Calculated properties

amorphous Al2O3 surface with an OH density of 7.2 nm⁻², reaction O-H* + MoCl5 → O-MoCl4* + HCl at a full inhibitor layer of 1,2,4-triazole (bound by triazole + OH* → C2H2N3* + H2O; 2.7 per nm²), less one molecule per cell,, simulation cell cross-section 1.11 nm²; r²SCAN+rVV10 (remark: not checked against measurements; one patch of a glass that a learned potential made; the slab has a lower form); transition-state energy (relative to the separated reactants): -1.20 eV; activation barrier (from the adsorbed state): 0.55 eV; shift of the transition-state energy by the inhibitor (inhibited less uninhibited surface, each at its best site): 0.11 eV; reaction energy (from the separated reactants to the adsorbed products): -2.16 eV; reaction energy (from the separated reactants to the separated products): -1.59 eV
adsorbate-free Ru (0001) facet, Si atom (bonded to F and 3 C) of intact adsorbed SiMe3F, coverage = 0.99/nm2; r²SCAN+rVV10 (remark: at best metastable, as a reacted form is lower); bond length Si-F: 1.65 Å; bond length Si-C: 1.85 Å; height above the adsorbate-free surface's top heavy atom: 3.7 Å
α-quartz SiO2 [P3_221], vacancy-lithium pair (v_Si–Li_i), charge -2, spin 1/2, about C1 symmetry, nucleus: Si with 4 O at 1.61 to 1.62 Å, 4.21 Å from the atom with the most spin; PBEsol on HSE06 geometries (remark: HSE06, which gave the structure, may spread the hole too far; the isotropic part lacks core polarization); isotropic ²⁹Si hyperfine coupling a: -4.40 MHz; axial ²⁹Si hyperfine coupling b (A∥ = a + 2b): -0.56 MHz
4H-SiC [P63mc], vacancy of Si, on the quasi-cubic site of Si, net spin 3 μB at charge -1 and 2 μB at charge -2, in a metastable form at charge -1; r2SCAN meta-GGA (remark: the carrier changes its orbital on the way; from an extrapolated curve; such barriers missed their lab check, and real ones can be far lower); classical capture barrier from the configuration-coordinate curves (electron capture at charge -1): 0.08 eV
Si0.5Ge0.5(100)-(2×1), with one F on each dimer atom, etch step (*Si)SiF3 + F2(g) → *SiF + SiF4(g) (F2 breaking the last Si-Si back bond; once the site has reacted with 2 F2), at a site where one Si atom starts bonded to F at 1.56, F at 1.59, F at 1.60, Si at 2.34 Å, 1.22 nm² cell; rev-vdW-DF2//r²SCAN+rVV10 (remark: not checked against measurements; one random arrangement of the alloy); adsorption energy before reaction (negative if bound): -0.12 eV; reaction energy (from the separated reactants to the separated products): -7.39 eV
amorphous In-Ga-Zn oxide (In:Ga:Zn = 2:1:1), Ga atom (with a share of the trapped electrons; neighbours O at 1.85, 1.94 and 2.01 Å; nearest metal Ga at 2.64 Å; 1.59 Å from the defect) at an O vacancy (charge 0; the missing O was bonded to 1 In and 2 Ga; nearest metals Ga at 1.6 Å, Ga at 1.6 Å, In at 2.1 Å, Zn at 3.2 Å and In at 3.2 Å); LAK on r²SCAN geometries (remark: such values missed their lab check; a learned potential made the glass); quadrupole coupling C_Q of ⁷¹Ga: -21.1 MHz; field-gradient asymmetry η: 0.78
clean Si(001)-(2×1), reaction Ga (second layer) + Si (top layer) → Ga (top layer) + Si (second layer) (direct exchange between the top two layers; the two bonded atoms swap places directly, with no adatom or vacancy to help), periodic surface cell, 2.36 nm²; rev-vdW-DF2//r²SCAN+rVV10 (remark: not checked against measurements; a bare dimer is flat rather than buckled in some state; its electronic state is in doubt); activation barrier: 1.03 eV; reverse barrier: 1.54 eV; overall barrier (largest rise from any state to a later one): 1.03 eV
amorphous TiO2 with 4.1 OH per nm², reaction C6H6N* + H2O → aniline + OH* at a full inhibitor layer of aniline (bound by aniline + OH* → C6H6N* + H2O; 2.7 per nm²), 1.46 nm² cell; r²SCAN+rVV10 (remark: one patch of a glass that a learned potential made); Bader charge of the reacting Ti atom at the transition state: 2.31 e; Bader charge of the reacting N atom at the transition state: -1.28 e; Bader charge of the reacting O atom at the transition state: -1.22 e; Bader charge of the reacting H atom at the transition state: 0.59 e